hexagonal SbTaBi<sub>2</sub>F<sub>2</sub> (space group No. 187) / LDA / calculated electronic band gap 0.00 eV
cubic AlCo<sub>2</sub>W (space group No. 225), no spin / PBEsol / calculated electronic band gap 0.00 eV
BiSbTe3 (space group Cm) / HSE06@PBE / calculated electronic band gap 0.59 eV
rock-salt magnesium sulphide (space group No. 225) / LDA / calculated electronic band gap 2.59 eV
hexagonal SnHgS<sub>2</sub> (space group No. 187), on the lattice of CdSnS2 / B3LYP / calculated electronic band gap 1.08 eV
cubic cesium tin tribromide (space group No. 221), +2.4% biaxial strain in the (111) plane, other dimensions held / HSE06 / calculated electronic band gap 0.86 eV
gahnite (zinc aluminate), -0.8% uniaxial strain along [001] / GLLB-SC / calculated electronic band gap 6.48 eV
ScAl3C3 (space group P63/mmc), +1.5% biaxial strain in the (0001) plane / HSEsol / calculated electronic band gap 0.59 eV
monoclinic Ga<sub>6</sub>InAlP<sub>2</sub>As<sub>6</sub> (space group No. 8), +0.75% shear strain between [100] and [010] / HSE06@PBE / calculated electronic band gap 1.47 eV
rhombohedral SnCo<sub>2</sub>CaO<sub>6</sub> (space group No. 155), at 9 GPa / PW91 / calculated electronic band gap 0.22 eV
hexagonal trilithium arsenide (space group No. 194) / MS2 / calculated electronic band gap 0.87 eV
α-Ga2O3 (space group R-3c), +2% uniaxial strain along [0001], other dimensions held / HSE06@PBE / calculated electronic band gap 4.19 eV; vs expt.: unstrained Ga2O3 (α, corundum, R-3c): band gap = 5.1 eV